Calculated properties

Crystal  Space group  System  Method  Remark  Quadrupole interaction constant eQV_zz/h for zirconium-91 [MHz]  Voronoi spin population of the atom [electrons]
monoclinic ZrO2  P21/c  La on Zr's site next to Nb on Zr's site, charge +1, spin 1/2, about C1 symmetry, nucleus: Zr with 7 O at 2.03 to 2.32 Å, 2.23 Å from the atom with the most spin  DD-PBE0 on HSE06 geometries  a lower, rearranged state exists  26.2  0.004